| formula | case | measured | functional | static k value |
|---|---|---|---|---|
| MgO (magnesium oxide) | uniaxially strained by +1.5% along [110] | unstrained MgO (Fm-3m): static permittivity 9.6 (298 K, dc) | PBE | 11.1 |